First-principles data

| compound | space group | system | method | remark | result |
|---|---|---|---|---|---|
| h-BN | No. 194 | interstitial zinc atom | r2SCAN+rVV10 with HSE06 band edges | a lower state may be missing | ZPL energy for electron capture by the +1 charge state 2.76 eV; Franck-Condon shift dFC for capture of an electron by a center of charge +1 0.71 eV; mean energy of the phonons coupled to electron capture by a center of charge +1 72 meV; Huang–Rhys factor (lower bound) for electron capture in the +1 charge state 9.9; classical energy barrier to non-radiative electron capture by the defect in charge state +1 1.48 eV; FWHM at 300 K of the luminescence from electron capture by a centre of charge +1 0.56 eV |
| zinc-blende AlAs | F-43m | C on Al's site | r2SCAN with HSE06 band edges | this method missed its lab check on levels | E_ZPL (hole capture, initial charge 0) 1.25 eV; E_rel (h⁺ capture at q = 0) 0.15 eV; average phonon energy for hole capture in charge state 0 38 meV; HR factor S, lower limit (h⁺ capture, charge state 0) 3.9; classical activation barrier to radiationless hole capture at a centre of charge 0 2.02 eV; emission bandwidth at 300 K for hole capture by a center of charge 0 0.22 eV |
| InAl7N8 | No. 8 | ruthenium substituting for aluminum, chemically ordered alloy, 4b site, 4 N neighbors, mean bond length 1.90 Å | DD-RSH-CAM | - | E_ZPL (hole capture, initial charge 0) 2.83 eV; E_rel (h⁺ capture at q = 0) 0.78 eV; average phonon energy for hole capture in charge state 0 78 meV; HR factor S, lower limit (h⁺ capture, charge state 0) 9.9; classical activation barrier to radiationless hole capture at a centre of charge 0 1.35 eV; luminescence band maximum for radiative capture of a hole by the defect with charge 0 2.05 eV |
| ScAl7N8 | No. 8 | interstitial nickel atom, chemically ordered alloy | HSE06 | a lower state may be missing; this method missed its lab check on levels | E_ZPL (hole capture, initial charge 0) 3.09 eV; E_rel (h⁺ capture at q = 0) 0.92 eV; average phonon energy for hole capture in charge state 0 62 meV; HR factor S, lower limit (h⁺ capture, charge state 0) 14.7; classical activation barrier to radiationless hole capture at a centre of charge 0 1.29 eV; luminescence band maximum for radiative capture of a hole by the defect with charge 0 2.17 eV |
| 3R-MoS2 | - | ruthenium substituting for molybdenum | DD-RSH-CAM | a lower state may be missing | E_ZPL (hole capture, initial charge -1) 1.04 eV; E_rel (h⁺ capture at q = -1) 0.12 eV; average phonon energy for hole capture in charge state -1 29 meV; HR factor S, lower limit (h⁺ capture, charge state -1) 4.3; classical activation barrier to radiationless hole capture at a centre of charge -1 1.67 eV; luminescence band maximum for radiative capture of a hole by the defect with charge -1 0.91 eV |
| HfZrO4 | No. 65 | interstitial carbon atom | r2SCAN with HSE06 band edges | a lower state may be missing | E_ZPL (hole capture, initial charge 0) 2.85 eV; E_rel (h⁺ capture at q = 0) 1.28 eV; emission bandwidth at 300 K for hole capture by a center of charge 0 0.78 eV |
| 1T-HfS2 | - | ruthenium substituting for hafnium | r2SCAN+rVV10 with HSE06 band edges | - | ZPL energy for electron capture by the 0 charge state 1.16 eV; Franck-Condon shift dFC for capture of an electron by a center of charge 0 0.35 eV; mean energy of the phonons coupled to electron capture by a center of charge 0 27 meV; Huang–Rhys factor (lower bound) for electron capture in the 0 charge state 13.2; classical energy barrier to non-radiative electron capture by the defect in charge state 0 0.46 eV; FWHM at 300 K of the luminescence from electron capture by a centre of charge 0 0.33 eV |
| 2H-MoSe2 | No. 194 | interstitial aluminum atom | r2SCAN+rVV10 with HSE06 band edges | a lower state may be missing | ZPL energy for electron capture by the +2 charge state 0.99 eV; Franck-Condon shift dFC for capture of an electron by a center of charge +2 0.02 eV; FWHM at 300 K of the luminescence from electron capture by a centre of charge +2 0.07 eV |
| trigonal Te | No. 152 | interstitial ruthenium atom | r2SCAN+rVV10 with HSE06 band edges | an unsure finite-size correction; a lower state may be missing; a charge may not be stable; this method missed its lab check on levels | E_ZPL (hole capture, initial charge 0) 0.38 eV; E_rel (h⁺ capture at q = 0) 0.06 eV; emission bandwidth at 300 K for hole capture by a center of charge 0 0.13 eV |
| tetragonal ZrO2 | - | interstitial copper atom | r2SCAN with HSE06 band edges | a lower state may be missing | ZPL energy for electron capture by the +2 charge state 3.48 eV; Franck-Condon shift dFC for capture of an electron by a center of charge +2 1.33 eV; mean energy of the phonons coupled to electron capture by a center of charge +2 51 meV; Huang–Rhys factor (lower bound) for electron capture in the +2 charge state 26.2; classical energy barrier to non-radiative electron capture by the defect in charge state +2 0.87 eV; FWHM at 300 K of the luminescence from electron capture by a centre of charge +2 0.70 eV |
| GaAl7N8 | Cm | interstitial Mo, an ordered alloy | HSE06 | a lower state may be missing; this method missed its lab check on levels | E_ZPL (hole capture, initial charge +1) 2.66 eV; E_rel (h⁺ capture at q = +1) 0.64 eV; average phonon energy for hole capture in charge state +1 86 meV; HR factor S, lower limit (h⁺ capture, charge state +1) 7.4; classical activation barrier to radiationless hole capture at a centre of charge +1 1.60 eV; luminescence band maximum for radiative capture of a hole by the defect with charge +1 2.02 eV |
| 3C-SiC | No. 216 | ruthenium substituting for carbon | r2SCAN with HSE06 band edges | - | ZPL energy for electron capture by the +2 charge state 1.46 eV; Franck-Condon shift dFC for capture of an electron by a center of charge +2 0.39 eV; mean energy of the phonons coupled to electron capture by a center of charge +2 66 meV; Huang–Rhys factor (lower bound) for electron capture in the +2 charge state 5.8; classical energy barrier to non-radiative electron capture by the defect in charge state +2 0.76 eV; FWHM at 300 K of the luminescence from electron capture by a centre of charge +2 0.41 eV |
| cubic La2O3 | - | bismuth substituting for lanthanum, lattice site of multiplicity 8 and Wyckoff letter a, bonded to 6 O, bond lengths averaging 2.45 Å | r2SCAN with HSE06 band edges | - | ZPL energy for electron capture by the +2 charge state 3.21 eV; Franck-Condon shift dFC for capture of an electron by a center of charge +2 1.16 eV; mean energy of the phonons coupled to electron capture by a center of charge +2 62 meV; Huang–Rhys factor (lower bound) for electron capture in the +2 charge state 18.8; classical energy barrier to non-radiative electron capture by the defect in charge state +2 0.91 eV; FWHM at 300 K of the luminescence from electron capture by a centre of charge +2 0.69 eV |
| α-As2Te3 | No. 12 | interstitial hydrogen atom | r2SCAN+rVV10 with HSE06 band edges | a lower state may be missing; this method missed its lab check on levels | ZPL energy for electron capture by the 0 charge state 0.51 eV |
| alpha-Al2O3 | R-3c | interstitial K | HSE06 | a lower state may be missing; the carriers may be the host's own; this method missed its lab check on levels | E_ZPL (hole capture, initial charge 0) 7.35 eV; E_rel (h⁺ capture at q = 0) 1.58 eV; average phonon energy for hole capture in charge state 0 69 meV; HR factor S, lower limit (h⁺ capture, charge state 0) 23.0; classical activation barrier to radiationless hole capture at a centre of charge 0 5.26 eV; luminescence band maximum for radiative capture of a hole by the defect with charge 0 5.77 eV |
| ZrSiO4 | I41/amd | interstitial Li | r2SCAN with HSE06 band edges + a polaron self-interaction correction | a lower state may be missing | E_ZPL (hole capture, initial charge 0) 5.29 eV; E_rel (h⁺ capture at q = 0) 0.83 eV; average phonon energy for hole capture in charge state 0 93 meV; HR factor S, lower limit (h⁺ capture, charge state 0) 8.8; classical activation barrier to radiationless hole capture at a centre of charge 0 6.03 eV; emission bandwidth at 300 K for hole capture by a center of charge 0 0.67 eV |
| C | No. 227 | substitutional copper impurity | DD-RSH-CAM | this method missed its lab check on levels | E_ZPL (hole capture, initial charge -1) 2.91 eV; E_rel (h⁺ capture at q = -1) 0.19 eV; average phonon energy for hole capture in charge state -1 102 meV; HR factor S, lower limit (h⁺ capture, charge state -1) 1.9; classical activation barrier to radiationless hole capture at a centre of charge -1 9.53 eV; luminescence band maximum for radiative capture of a hole by the defect with charge -1 2.72 eV |
| wurtzite CdSe | P63mc | interstitial C | r2SCAN+rVV10 with HSE06 band edges | a lower state may be missing | E_ZPL (hole capture, initial charge 0) 1.00 eV; E_rel (h⁺ capture at q = 0) 0.40 eV; average phonon energy for hole capture in charge state 0 42 meV; classical activation barrier to radiationless hole capture at a centre of charge 0 0.22 eV; emission bandwidth at 300 K for hole capture by a center of charge 0 0.37 eV |
| HfO2 | Pca21 | Pd on Hf's site | HSE06 | - | ZPL energy for electron capture by the -1 charge state 3.25 eV; Franck-Condon shift dFC for capture of an electron by a center of charge -1 1.36 eV; mean energy of the phonons coupled to electron capture by a center of charge -1 73 meV; Huang–Rhys factor (lower bound) for electron capture in the -1 charge state 18.6; classical energy barrier to non-radiative electron capture by the defect in charge state -1 0.65 eV; peak emission energy Eem for electron capture at charge -1 (if radiative) 1.89 eV |
| tetragonal GeO2 | - | interstitial chromium atom | r2SCAN with HSE06 band edges | a lower state may be missing; an unsure finite-size correction | E_ZPL (hole capture, initial charge +2) 2.88 eV; E_rel (h⁺ capture at q = +2) 1.80 eV; average phonon energy for hole capture in charge state +2 56 meV; HR factor S, lower limit (h⁺ capture, charge state +2) 31.9; classical activation barrier to radiationless hole capture at a centre of charge +2 0.16 eV; emission bandwidth at 300 K for hole capture by a center of charge +2 0.84 eV |
| CuAu-I GaAlAs2 | - | iridium substituting for aluminum, chemically ordered alloy | HSE06 | a lower state may be missing | ZPL energy for electron capture by the +1 charge state 1.19 eV; Franck-Condon shift dFC for capture of an electron by a center of charge +1 0.24 eV; mean energy of the phonons coupled to electron capture by a center of charge +1 21 meV; Huang–Rhys factor (lower bound) for electron capture in the +1 charge state 11.2; classical energy barrier to non-radiative electron capture by the defect in charge state +1 0.95 eV; peak emission energy Eem for electron capture at charge +1 (if radiative) 0.95 eV |
| alpha-Si3N4 | - | interstitial arsenic atom | DD-RSH-CAM | a lower state may be missing; this method missed its lab check on levels | ZPL energy for electron capture by the +1 charge state 3.94 eV; Franck-Condon shift dFC for capture of an electron by a center of charge +1 1.55 eV; mean energy of the phonons coupled to electron capture by a center of charge +1 64 meV; Huang–Rhys factor (lower bound) for electron capture in the +1 charge state 24.3; classical energy barrier to non-radiative electron capture by the defect in charge state +1 0.92 eV; peak emission energy Eem for electron capture at charge +1 (if radiative) 2.39 eV |
| rhombohedral BaTiO3 | No. 160 | strontium substituting for titanium | r2SCAN with HSE06 band edges + a polaron self-interaction correction | - | ZPL energy for electron capture by the -1 charge state 3.30 eV; Franck-Condon shift dFC for capture of an electron by a center of charge -1 1.23 eV; mean energy of the phonons coupled to electron capture by a center of charge -1 53 meV; Huang–Rhys factor (lower bound) for electron capture in the -1 charge state 23.2; classical energy barrier to non-radiative electron capture by the defect in charge state -1 0.87 eV; FWHM at 300 K of the luminescence from electron capture by a centre of charge -1 0.69 eV |
| rutile MgF2 | No. 136 | yttrium substituting for magnesium | HSE06 | this method missed its lab check on levels | E_ZPL (hole capture, initial charge 0) 8.75 eV; E_rel (h⁺ capture at q = 0) 1.47 eV; average phonon energy for hole capture in charge state 0 58 meV; HR factor S, lower limit (h⁺ capture, charge state 0) 25.6; classical activation barrier to radiationless hole capture at a centre of charge 0 9.00 eV; luminescence band maximum for radiative capture of a hole by the defect with charge 0 7.28 eV |
| 2H-WS2 | No. 194 | interstitial chromium atom | DD-RSH-CAM | a lower state may be missing; a less sure level; this method missed its lab check on levels | ZPL energy for electron capture by the +2 charge state 1.29 eV; Franck-Condon shift dFC for capture of an electron by a center of charge +2 0.07 eV; peak emission energy Eem for electron capture at charge +2 (if radiative) 1.22 eV; FWHM at 300 K of the luminescence from electron capture by a centre of charge +2 0.14 eV |
| rutile TiO2 | P42/mnm | interstitial Cr | HSE06 | a lower state may be missing; this method missed its lab check on levels | ZPL energy for electron capture by the +4 charge state 2.18 eV; Franck-Condon shift dFC for capture of an electron by a center of charge +4 0.83 eV; mean energy of the phonons coupled to electron capture by a center of charge +4 82 meV; Huang–Rhys factor (lower bound) for electron capture in the +4 charge state 10.1; classical energy barrier to non-radiative electron capture by the defect in charge state +4 0.55 eV; peak emission energy Eem for electron capture at charge +4 (if radiative) 1.35 eV |
| B20 RuSi | - | interstitial zinc atom | r2SCAN with HSE06 band edges | an unsure finite-size correction; a lower state may be missing; this method missed its lab check on levels | E_ZPL (hole capture, initial charge +1) 0.42 eV; E_rel (h⁺ capture at q = +1) 0.06 eV; emission bandwidth at 300 K for hole capture by a center of charge +1 0.13 eV |
| HfSiO4 | No. 141 | tantalum substituting for hafnium | r2SCAN with HSE06 band edges | this method missed its lab check on levels | E_ZPL (hole capture, initial charge 0) 4.81 eV; E_rel (h⁺ capture at q = 0) 0.92 eV; average phonon energy for hole capture in charge state 0 96 meV; HR factor S, lower limit (h⁺ capture, charge state 0) 9.6; classical activation barrier to radiationless hole capture at a centre of charge 0 4.15 eV; emission bandwidth at 300 K for hole capture by a center of charge 0 0.71 eV |
| wurtzite CdS | No. 186 | antimony substituting for sulfur | DD-RSH-CAM | this method missed its lab check on levels | ZPL energy for electron capture by the 0 charge state 1.15 eV; Franck-Condon shift dFC for capture of an electron by a center of charge 0 0.51 eV; mean energy of the phonons coupled to electron capture by a center of charge 0 22 meV; Huang–Rhys factor (lower bound) for electron capture in the 0 charge state 23.5; classical energy barrier to non-radiative electron capture by the defect in charge state 0 0.20 eV; peak emission energy Eem for electron capture at charge 0 (if radiative) 0.64 eV |
| YAl3N4 | No. 8 | carbon substituting for aluminum, ordered alloy, Wyckoff position 2a, coordinated by 4 N at an average distance of 1.96 Å | r2SCAN with HSE06 band edges | this method missed its lab check on levels | E_ZPL (hole capture, initial charge -1) 2.53 eV; E_rel (h⁺ capture at q = -1) 1.16 eV; average phonon energy for hole capture in charge state -1 68 meV; classical activation barrier to radiationless hole capture at a centre of charge -1 0.40 eV; emission bandwidth at 300 K for hole capture by a center of charge -1 0.71 eV |
| zinc-blende GeSi | - | gadolinium substituting for silicon | HSE06 | not converged with the cell's size; a charge may not be stable; not checked against measurements | ZPL energy for electron capture by the 0 charge state 0.68 eV; Franck-Condon shift dFC for capture of an electron by a center of charge 0 0.31 eV; mean energy of the phonons coupled to electron capture by a center of charge 0 18 meV; Huang–Rhys factor (lower bound) for electron capture in the 0 charge state 17.1; classical energy barrier to non-radiative electron capture by the defect in charge state 0 0.11 eV; peak emission energy Eem for electron capture at charge 0 (if radiative) 0.37 eV |
| wurtzite InN | - | boron substituting for indium | r2SCAN with HSE06 band edges | an unsure finite-size correction; this method missed its lab check on levels | E_ZPL (hole capture, initial charge +3) 0.41 eV; E_rel (h⁺ capture at q = +3) 0.52 eV; average phonon energy for hole capture in charge state +3 43 meV; classical activation barrier to radiationless hole capture at a centre of charge +3 0.01 eV |